rev-vdW-DF2//r2SCAN+rVV10 predicts that the etch step F2(g) → F (on the site's neighbour Si) + F (on the site's own Si), with the surface's Si-Si parted (the first reaction of F2 near the Si-Si back bond of (*Si)(*SiF)2SiF) on (110) surface of silicon with every outermost atom terminated by a single fluorine atom (1.25 nm² cell) (remark: r2SCAN+rVV10 missed its lab check on barriers; another bond may react more easily) has an E_a (from the adsorbed state) of 0.08 eV, a transition-state energy relative to the separated reactants of -0.02 eV, a reverse barrier of 6.46 eV and an overall activation barrier ΔE‡ (largest uphill difference between any state and a subsequent one) of 0.08 eV.
RPBE//r2SCAN+rVV10 predicts that the reaction Ge-H* + MgCp2 → Ge-C5H5* + MgH(C5H5) (ligand's swap with surface hydrogen) on Ge(100)-(2×1), with one H on each dimer atom (1.28 nm² cell) (remark: not checked against measurements; no saddle was found) has an E_a from the adsorbed state of 1.10 eV and an E_a,overall incl. desorption (largest energy increase from any state to a later one) of 1.71 eV.
rev-vdW-DF2//r2SCAN+rVV10 predicts that the ligand transfer F* + Si(CH3)3(NMe2) → NMe2* + SiF(CH3)3, which hands NMe2 to a top Si atom (originally bonded to 3 N and 1 F) on (0001) surface of β-Si3N4 covered with 6.0 F/nm² and 6.0 NH/nm² (1.50 nm² cell) (remark: r2SCAN+rVV10 missed its lab check on barriers) has an E_a from the adsorbed state of 2.17 eV, a transition-state energy relative to the separated reactants of 1.73 eV, a reverse reaction barrier with the products still adsorbed of 2.26 eV and an E_a,overall (largest rise from any state to a later one, incl. desorption) of 2.17 eV.
r2SCAN on r2SCAN+rVV10 geometries predicts that the reaction Si-O + HCl → Si-Cl + H-O of one molecule with one Si-O bond in a-SiO2 with a low mass density (at the bond with the lowest transition state found) (remark: barely checked against measurements; the glass is a bond-switching model; probably about 0.2 eV too low, to judge by coupled cluster on molecules; the attacked bond doesn't fully break) has an energy barrier relative to the most stable pre-reaction complex at the bond of 0.97 eV.